We ran LAK on In5GaAs6 in P-4m2 (in the In5GaP6 lattice) and found that its calculated minimum direct band gap is 1.207 eV.